Simulation summary

With LAK on r2SCAN geometries, we obtain for a Ga atom (bonded to 4 O at 1.81 to 1.93 Å) in InGaZnO$_4$ (amorphous, low density, 5.53 g/cm³) (defect-free, quenched sample 7) (remark: such values missed their lab check; a learned potential made the glass) a NQCC C_Q for Ga-71 of 19.5 MHz.